SiI3CH3 adsorbed on Si-terminated Mo5Si3(110)
functional: r2SCAN+rVV10//rev-vdW-DF2
remark: the same calculation in rev-vdW-DF2 missed its lab check
chemisorption or physisorption energy (negative if bound): -0.88 eV
formation energy ΔE$_{f}$ with respect to gaseous CH$_{4}$, SiH$_{4}$, HI and H$_{2}$: -2.91 eV

cubic AlP [F$\bar{4}$3m], under uniaxial tension along [100], all other stress components relaxed
functional: HSE06 on r2SCAN geometries
remark: past the first instability in r2SCAN; on a coarse k-mesh that may miss the band edges
band gap at the r2SCAN maximum stress: 0.00 eV

Ga$_{2}$O$_{3}$ with an amorphous structure, O atom (bonded to 2 Ga at 1.81 to 1.83 Å), defect-free quenched configuration #5
functional: HSE06 on r2SCAN geometries
remark: such values missed their lab check; a learned potential made the glass; the sign means little, as η is near 1
¹⁷O C_Q: 4.99 MHz

zincblende Si$_{0.5}$Ge$_{0.5}$ [F$\bar{4}$3m], Mn$_{Si}$ defect, an ordered alloy, charge 0, spin 3/2, about C3v symmetry, nucleus: Si with 4 Ge at 2.40 Å, 7.84 Å from the atom with the most spin, mean of 6 alike
functional: DD-PBE0 on HSE06 geometries
remark: may be spin-contaminated; sensitive to the k-mesh
∫(ρ↑ − ρ↓) dV over the atom's Voronoi cell: -0.011 electrons

amorphous In-Ga-Zn oxide (In:Ga:Zn = 10:1:1), O atom (neighbours Ga at 1.88 Å (which has 5 O), Zn at 1.93 Å (4 O), In at 2.13 Å (5 O); 1.88 Å from the defect) at an O vacancy (charge +2; the missing O was bonded to 2 In and 1 Zn; nearest metals Zn at 2.2 Å, In at 2.3 Å, In at 2.9 Å, Ga at 3.0 Å and In at 3.6 Å), 1 eV broadening, energy scale calibrated to ZnO's measured peak
functional: LAK with a full core hole on r2SCAN geometries
remark: such values missed their lab check; a learned potential made the glass
O K-edge absorption onset at a cross section of 0.25 Mb: 531.68 eV
O K-edge XAS intensity-weighted average energy (IWAE, 528–548 eV): 538.50 eV
O K-edge XANES peak energy (peak 1 of 5): 534.3 eV
energy position of oxygen K-edge XANES peak 2 of 5: 536.8 eV
hν at O K-edge XAS peak 3 of 5: 539.4 eV
O K-edge XAS peak position (4th of 5 peaks): 542.9 eV

hexagonal Ru [P6$_{3}$/mmc], atomic B_ads on the (0001) face, B adsorbed at the A-type step (close-packed, square microfacet) of unreconstructed (01$\bar{1}$9), steps alternating A/B, terraces 10.5 Å wide on average, 8.1 Å of step per B, coordinated to 2 Ru at the step foot and 2 Ru at the step edge
functional: DFT (PBEsol)
remark: not checked against measurements
energy relative to the most stable terrace site: -0.83 eV

monoclinic InGaZnO$_{4}$ [P2/m], Hf$_{In}$–F$_{i}$ complex, ordered cation arrangement, at the In site with 6 O nearest neighbours, mean distance 2.19 Å, net magnetization 1 μB in charge state +1 and 0 μB in charge state 0, metastable structure in charge state +1
functional: DD-r2SCAN
remark: one vibration describes it poorly; from an extrapolated curve; such values missed their lab check
S$_{HR}$ in charge state +1, from the geometry of charge state 0: 50

clean GaAs(110), reaction H2S(g) → SH* + H* (dissociative adsorption; SH goes to the Ga atom and H to the As atom) at two bonded surface atoms (bare Ga and bare As), 1.35 nm² cell
functional: RPBE//r2SCAN+rVV10
remark: not checked against measurements
energy of adsorption before reaction, with negative values for bound states: -0.24 eV
E(product) − E(separated reactants): -0.32 eV

hydroxylated (0001) surface of α-Al$_{2}$O$_{3}$ with a bridging OH density of 15.3 nm⁻², C atom (in a molecule with no bond to the surface; bonded to 3 F and C; one of 2 alike) of intact adsorbed hexafluoroacetylacetone (enol), areal coverage of 0.73 per square nanometer
functional: r2SCAN ΔSCF on r2SCAN+rVV10 geometries
remark: not checked against measurements; at best metastable, as a reacted form is lower
initial-state part of the C 1s shift (relative to C bonded to 3 F and C in gaseous Hhfac, a mean over 2 such atoms): -0.27 eV

the gas-phase protolysis InCl3 + CH3CH(CH3)OH → In(CH3CH(CH3)O)Cl2 + HCl
functional: collision-limit rate theory on CCSD(T)//ωB97X-D3(BJ)
remark: the same calculation in ωB97M-V missed its lab check on rates; no saddle was found, and the real rate may be far lower
base-10 logarithm of an upper limit to the limiting high-pressure rate constant k$_{∞}$ in cm³ molecule⁻¹ s⁻¹ at 100 °C: -20.0
base-10 logarithm of an upper limit to the limiting high-pressure rate constant k$_{∞}$ in cm³ molecule⁻¹ s⁻¹ at 200 °C: -18.1
base-10 logarithm of an upper limit to the limiting high-pressure rate constant k$_{∞}$ in cm³ molecule⁻¹ s⁻¹ at 300 °C: -16.8
base-10 logarithm of an upper limit to the limiting high-pressure rate constant k$_{∞}$ in cm³ molecule⁻¹ s⁻¹ at 400 °C: -15.9

intermediate complex in the gas-phase insertion reaction of TiI4 with GeH2 forming Ti(GeH2I)I3, in the singlet state, with the new bonds and those yet to be cleaved
functional: ωB97X-D3(BJ)
relative entropy at 298 K and 1 bar (vs. separated reactants): -149.1 J/(mol K)
iodine–germanium interatomic distance for the additional bond joining the reactants: 2.76 Å
Mayer bond order of the additional I–Ge bond between the two reactants: 0.47
overall charge on the first reactant's atoms by Hirshfeld (stockholder) partitioning: -0.15 e

H_i near the a-Al$_{2}$O$_{3}$/a-SiO$_{2}$ interface, depth of 3.0 Å in amorphous Al$_{2}$O$_{3}$ from interface 1, 1 O neighbor(s) in charge state +1, 2 Al neighbor(s) in charge state -1, E$_{F}$ = E$_{VBM}$ of a-Al$_{2}$O$_{3}$, referenced to molecular H$_{2}$
functional: HISS
remark: one site in one model; includes a wider rearrangement of the stack; the H stays a proton, with its electrons on the stack's own atoms; not checked against measurements
E$_{form}$(q = 0): 1.65 eV

polar orthorhombic ZrO$_{2}$ (Pca2₁) with N on 3.12% of anion sites, charge-compensated by vacancies on 1.56% of O sites, (111) film, biaxial strain of 0%, Zr$_{32}$O$_{61}$N$_{2}$ cell, homogeneous reversal via Pbcm in which oxygen passes through the cation planes
functional: HSE06 on r2SCAN+rVV10 geometries
remark: not checked against measurements
barrier height for polarization switching: 176.3 meV per formula unit

antiferrodistortive SrTiO$_{3}$, Cr$_{Ti}$ defect, charge +2, atom: Ti with 6 O at 1.82 to 2.21 Å, 3.9 Å from the defect
functional: PBEsol ΔSCF on r2SCAN geometries
remark: such values missed their lab check, which had only other elements; metastable, as the same atoms form a lower defect
ΔE$_{B}$(Ti 2p) relative to the perfect crystal: -0.06 eV

amorphous oxide with a metal composition of In:Ga:Zn = 3:2:1, O atom (bonded to 1 In, 1 Ga and 1 Zn; 3.18 Å from the defect) at interstitial H (charge -1; as a hydroxyl; nearest metals Ga at 2.6 Å, In at 2.7 Å, In at 2.8 Å, In at 3.0 Å and In at 3.4 Å)
functional: r2SCAN meta-GGA
remark: not checked against measurements; a learned potential made the glass; it may ionize in a larger cell; metals trap two of the electrons, and in HSE06 such forms are almost never as stable as charge +1; without the cell's charged background, about 0.2 eV higher per unit of positive charge; with the core hole its sign may differ
O 1s binding energy shift in the initial-state approximation, relative to the O mean in the pristine film: -0.49 eV
defect-induced initial-state shift in the O 1s binding energy of the same atom: -0.49 eV

TS2 structure on the Ge–Si cleavage pathway of Ge(SiH$_{3}$)(OH)$_{2}$-SiH$_{3}$ (a molecular model of SiGe) reacting with HF in water, 2 further explicit waters, etchant at 1 mol/L, direct path with no adduct; at this point: 2 H transfers
functional: ωB97M-V/SMD//B3LYP-D4
IAO atomic charge at the Ge centre: 1.37 e
q$_{IAO}$(leaving Si): -0.16 e

β-Si$_{3}$N$_{4}$, Rh$_{Si}$ defect, charge -2, spin 3/2, about Cs symmetry, nucleus: Rh with 4 N at 2.00 to 2.07 Å, part of the defect and with the most spin
functional: HSE06 hybrid DFT
remark: transition-metal guests' couplings missed their lab check; the orbital term is left out, and may be large
rhodium-103 principal hyperfine constant smallest in magnitude: 30.3 MHz
middle-magnitude eigenvalue of the ¹⁰³Rh hyperfine tensor A: 39.5 MHz
principal component of the ¹⁰³Rh A tensor largest in absolute value: 47.1 MHz
core-polarization contribution to the ¹⁰³Rh Fermi-contact hyperfine term: 13.0 MHz

metal-ferroelectric-metal stack of (001)-oriented P4mm PbZr$_{0.5}$Ti$_{0.5}$O$_{3}$ and Pt(001) electrodes at zero bias, 16 cation planes thick, ending in (Zr,Ti)O2 below and PbO above, ordered alloy, fcc Pt strained to fit the film, abrupt single-domain model, polarized toward the top interface, at the interface that the polarization points away from
functional: r2SCAN+rVV10
remark: not checked against measurements
distance between the film's outermost cation plane and the first electrode plane: 2.37 Å
electrode rumpling (first atomic layer): 0.01 Å
σ$_{Bader}$ (electrode half next to the interface): 1.33 e/nm²
average Bader charge of the film's outermost O atoms: -1.13 e
z(outermost O) − z(outermost cations) in the film (z pointing outward): 0.30 Å

Au_W in a-Ru$_{46}$W$_{28}$N$_{26}$, site average
functional: PBEsol on r2SCAN geometries
remark: not checked against measurements; a learned potential made the glass; only 2 sites gave a value
energy of substitution with Au and W chemical potentials taken from the bulk elements: 2.16 eV

hexagonal BN, B$_{N}$–Mg$_{B}$ complex, at the measured lattice, charge +3, atom: B with 3 N at 1.47 to 1.55 Å, part of the defect
functional: r2SCAN ΔSCF
remark: such values missed their lab check, which had only other elements
initial-state term of ΔE$_{B}$(B 1s) (defective minus perfect crystal): 5.04 eV

cubic Y$_{2}$O$_{3}$ [Ia$\bar{3}$], Bi$_{Y}$ defect, charge +1, spin 1/2, on the Y site with 6 O at a mean 2.28 Å, about S6 symmetry, nucleus: O with 4 Y at 2.24 to 2.33 Å, 4.7 Å from the atom with the most spin, mean of 6 alike
functional: r2SCAN on HSE06 geometries
remark: this charge is never the stable one; in a test radical the isotropic part was over 25% off the all-electron value
¹⁷O isotropic hyperfine coupling constant: -1.68 MHz
¹⁷O anisotropic hfi parameter (A∥ − a)/2: -1.00 MHz

amorphous gallium zinc oxide with an atomic Ga:Zn ratio of 5:1, O atom (bonded to 3 Ga; 2.92 Å from the defect) at interstitial H (charge -1; as H on metal; nearest metals Ga at 1.7 Å, Zn at 1.7 Å, Ga at 3.0 Å, Ga at 3.1 Å and Ga at 3.2 Å)
functional: r2SCAN meta-GGA
remark: such values missed their lab check; a learned potential made the glass; usually not the lowest form at this charge; includes a lasting rearrangement of the glass
¹⁷O C_Q: 5.58 MHz
EFG asymmetry parameter η: 0.24

the reaction Co(tmeda)Cl2* → CoCl2* + tmeda* on Si-terminated CoSi2(111) precovered with 2.7 N(CH3)2 per nm², 1.49 nm² cell, tmeda: tetramethylethylenediamine
functional: harmonic transition-state theory on RPBE//rev-vdW-DF2
remark: a bond is so stretched that an adsorbate may be little more than its pieces; includes a transfer of charge that depends on the cell, and is probably overstated; DFT didn't follow the whole path; may be too fast, as any rise to the separated fragments isn't counted; further bonds break past the saddle; the reactant is unbound in this method, so this means little
base-10 logarithm of the forward reaction rate constant in s⁻¹ at 200 °C: 13.0
base-10 logarithm of the forward reaction rate constant in s⁻¹ at 300 °C: 13.1
base-10 logarithm of the forward reaction rate constant in s⁻¹ at 400 °C: 13.1

bare Mo(110), band of the skeletal bend at C bonded to three C and Ru (the 3rd highest in wavenumber of 3 such; 2 modes per cell) at the reacting site after the step Ru(dmbd)(CO)3 → Ru(dmbd)(CO)2* + CO* (dmbd = 2,3-dimethylbutadiene), 1.1 nm² cell
functional: DFT (PBEsol)
remark: such values missed their lab check in r2SCAN+rVV10; the product may have lower forms
intensity-weighted ⟨ν̃_harm⟩: 427 cm⁻¹

O vacancy near the interface between amorphous Al$_{2}$O$_{3}$ and bixbyite In$_{2}$O$_{3}$(001), Al$_{2}$O$_{3}$ on top, d = 3.0 Å from interface 1 into a-Al$_{2}$O$_{3}$, local coordination 3 × Al
functional: r2SCAN meta-GGA
remark: one site in one model; shallow levels aren't counted; a lower structure may be missing
most stable charge state from the valence-band maximum to the conduction-band minimum of bixbyite In$_{2}$O$_{3}$: 2 e

hydroxylated monoclinic ZrO$_{2}$(001) surface (7.5 bridging OH/nm²), surface O atom (bonded to 2 Zr, and to Ta of the adsorbate; 0.6 Å below the adsorbate-free surface's top heavy atom; one of 2 alike) beside the adsorbed product of the step O-H* + Ta(NtBu)(NEt2)3 → O-Ta(NtBu)(NEt2)2* + HNEt2, areal coverage of 0.93 per square nanometer
functional: r2SCAN ΔSCF on r2SCAN+rVV10 geometries
remark: its lab check passed, but had no case like this; the product may have lower forms
binding energy E$_{b}$ of the oxygen 1s level with respect to the vacuum level of the surface without adsorbates (calibrated to one measured line): 534.66 eV
oxygen 1s core-electron binding energy shift (ΔCEBE) from the same level in the substrate: -0.36 eV
initial-state contribution to the O 1s core-level shift relative to the substrate peak: -0.38 eV
O 1s XPS shift due to final-state effects, measured from the substrate's own peak: 0.02 eV

clean InN(000$\bar{1}$)-(2×2) with In adatoms, reaction GaCl3(g) → GaCl2* + Cl* (dissociative adsorption; GaCl2 goes to the In adatom and Cl to the N rest atom) at an adatom and the nearest rest atom (bare In and bare N), surface cell area 1.30 nm²
functional: transition-state theory on rev-vdW-DF2//r2SCAN+rVV10
remark: r2SCAN+rVV10 missed its lab check on barriers; a higher saddle may lie on the way; a spin crossing wasn't calculated
log10 of the surface reaction rate constant in s⁻¹, starting from the adsorbed state, at 400 °C: -11.0
log10 of the surface reaction rate constant in s⁻¹, starting from the adsorbed state, at 550 °C: -6.4
log10 of the surface reaction rate constant in s⁻¹, starting from the adsorbed state, at 700 °C: -3.2

bare Co(0001), surface Co atom (bonded to 9 Co, and to Cl of the adsorbate; 0.1 Å above the adsorbate-free surface's top heavy atom; one of 9 alike) beside reacted PCl3 (split into P (on Co) and 3 × Cl (on Co)), coverage 1.19 per nm²
functional: r2SCAN ΔSCF on r2SCAN+rVV10 geometries
remark: its lab check passed, but had no case like this; its calibration, in a metal, may not carry over; other products may be lower; about the mean of a spin-split line
Co 2p3/2 core-level binding energy relative to E$_{F}$ (calibrated against one experimental peak): 778.27 eV

tetragonal WSi$_{2}$ [I4/mmm], Ir$_{W}$ defect, chemical potentials bounded by the elemental phases or spontaneous vacancy formation, competing compounds not considered
functional: optB86b-vdW on r2SCAN geometries
remark: not checked against measurements; may not be converged with the cell's size
solution energy of Ir under W-rich conditions, relative to bulk Ir: 1.17 eV
solution energy of Ir under Si-rich conditions, relative to bulk Ir: 0.24 eV

reaction Rh(MeCp)(chd)* → Rh(cyclo[CH2CHCHCHCHCH])(MeCp)* + H* on Rh(111) precovered with 7.6 O per nm², 1.57 nm² cell, chd: 1,3-cyclohexadiene
functional: optB88-vdW//rev-vdW-DF2
remark: the same calculation in rev-vdW-DF2 missed its lab check on clean surfaces' barriers; includes a transfer of charge that depends on the cell, and is probably overstated; the layer has a lower arrangement that the search missed; the layer rearranges into a higher form than its reference, and a lower one may exist; the search may have missed a lower arrangement of the layer
intrinsic activation energy of the surface step, from the adsorbed reactant: 0.72 eV

bulk GaSb (F-43m) in which 3.12% of the gallium sites are occupied by magnesium (impurity density 5.5×10²⁰ cm⁻³), periodic doping, neutral charge state, lattice vectors held at pristine r2SCAN+rVV10 values, SOC off
functional: TASK on r2SCAN geometries
remark: not checked against measurements
zone-folding-corrected Fermi velocity ratio v$_{F}$(doped)/v$_{F}$(undoped band): 0.96
Bloch spectral weight of the unfolded band at the Fermi level E$_{F}$: 96 %
Mg band character at E$_{F}$: 0.4 %
Fermi-surface band character from the original atom on the dopant site, before substitution: 0.7 %

amorphous In-Ga-Zn oxide (In:Ga:Zn = 1:4:1), O atom (neighbours Ga at 1.84 Å (which has 4 O), Zn at 1.88 Å (4 O), Ga at 1.93 Å (5 O)), defect-free, quenched sample 4, 1 eV broadening, energy scale calibrated to ZnO's measured peak
functional: r2SCAN with a full core hole
remark: not checked against measurements; a learned potential made the glass
O K-edge absorption intensity at the top of peak 1 of 3 (as a cross section): 1.17 Mb
oxygen K-edge photoabsorption cross section at peak 2 of 3: 1.05 Mb
O K-edge XANES peak cross-section (peak 3 of 3): 0.44 Mb